r2SCAN shifted to the HSE06 gap run on LaAgZnAs2 (P3m1) finished: static refractive index n(0) = 3.93, ε_inf = 15.5, refractive index at 589 nm = 4.70, long-wavelength birefringence = 0.099, refractive-index anisotropy at 589 nm = 0.131, direct absorption onset at α = 1 μm⁻¹ = 0.88 eV
r2SCAN+U+rVV10 run on RbPbMnCl5 (C2/c) finished: net spin moment = 0.00 μ_B/atom